First-principles data

We ran DD-r2SCAN on a pair made of a hydrogen interstitial and a hydrogen interstitial (H$_\text{i}$–H$_\text{i}$) in monoclinic HfO$_2$ (spin magnetic moments of 1 and 0 μB in charge states -1 and -2, respectively, metastable in charge state -2) (remark: one charge is never the lowest (negative U); the pair isn't bound at some charges; such values missed their lab check) and found that its optical ionization energy (vertical) for electron detrapping from charge -2 is 4.90 eV.
We ran r²SCAN on P on Si's site in HfSiO4 (space group I41/amd) (net spin 1 μB at charge 0 and 0 μB at charge -1) (remark: one charge is never the lowest (negative U); it has rearranged away from the named sites; such energies were too low in their lab check) and found that its optical ionization energy (vertical) for electron detrapping from charge -1 is 4.85 eV and its vertical photoluminescence energy for hole capture at charge -1 is 1.14 eV.
When a vacancy of Si next to interstitial F in diamond cubic Si (space group Fd-3m) (net spin 1 μB at charge 0 and 2 μB at charge -1) is calculated with r²SCAN (remark: the spin is unsure; such energies were too low in their lab check), the optical ionization energy (vertical) for electron detrapping from charge -1 is 0.20 eV and the vertical photoluminescence energy for hole capture at charge -1 is 0.58 eV.
We ran DD-r2SCAN on a carbon interstitial (C$_\text{i}$) in monoclinic Ga$_2$O$_3$ (total magnetic moment 1 μB for q = -1 and 0 μB for q = -2) (remark: such values missed their lab check) and found that its optical ionization energy (vertical) for electron detrapping from charge -2 is 2.26 eV.
When a scandium-on-indium substitution (Sc$_\text{In}$) in c-In$_2$O$_3$ (In site with O coordination number 6 and average bond distance 2.19 Å, supercell moment 1 μB for charge +1, 0 μB for charge 0) is calculated with HISS (remark: the host also self-traps holes; such values missed their lab check), the vertical optical transition energy for hole ionization at q = +1 is 2.06 eV.
We ran HSE on a phosphorus-on-aluminum substitution (P$_\text{Al}$) in corundum (Al$_2$O$_3$) (total magnetic moment 0 μB for q = -2 and 1 μB for q = -3) (remark: one charge is never the lowest (negative U); such energies were too low in their lab check) and found that its optical ionization energy (vertical) for electron detrapping from charge -3 is 2.99 eV and its vertical photoluminescence energy for hole capture at charge -3 is 5.12 eV.
We ran HSE on a pair made of a magnesium-on-zinc substitution and an oxygen vacancy (Mg$_\text{Zn}$–V$_\text{O}$) in monoclinic InGaZnO$_4$ (space group P2/m, No. 10) (with an ordered cation distribution, O site with local environment 3 In + 1 Zn, mean neighbour distance 2.12 Å, net spin moment 1 μB when the charge is +1 and 0 μB when it is 0, in a metastable geometry when it is 0) (remark: one charge is never the lowest (negative U); the pair isn't bound at some charges; such energies were too low in their lab check) and found that its optical ionization energy (vertical) for electron detrapping from charge 0 is 1.43 eV and its vertical photoluminescence energy for hole capture at charge 0 is 1.59 eV.
We ran HISS on a pair made of a sulfur-on-oxygen substitution and an oxygen vacancy (S$_\text{O}$–V$_\text{O}$) in α-quartz SiO$_2$ (spin magnetic moments of 1 and 0 μB in charge states -1 and -2, respectively, metastable in charge state -2) (remark: the same atoms are lower as another defect; such values missed their lab check) and found that its optical ionization energy (vertical) for electron detrapping from charge -2 is 2.42 eV and its vertical photoluminescence energy for hole capture at charge -2 is 6.55 eV.
When a ruthenium-on-zirconium substitution (Ru$_\text{Zr}$) in monoclinic ZrO$_2$ (total magnetic moment 2 μB for q = +2 and 3 μB for q = +1) is calculated with DD-r2SCAN (remark: the spin is unsure; a lower electronic state was found; the host also self-traps holes; such values missed their lab check), the vertical optical transition energy for hole ionization at q = +2 is 2.25 eV.
When a rhenium-on-silicon substitution (Re$_\text{Si}$) in β-Si$_3$N$_4$ (total magnetic moment 0 μB for q = -3 and 1 μB for q = -4) is calculated with r²SCAN (remark: one charge is never the lowest (negative U); an unsure charge correction; such energies were too low in their lab check), the optical ionization energy (vertical) for electron detrapping from charge -4 is 1.39 eV and the vertical photoluminescence energy for hole capture at charge -4 is 3.60 eV.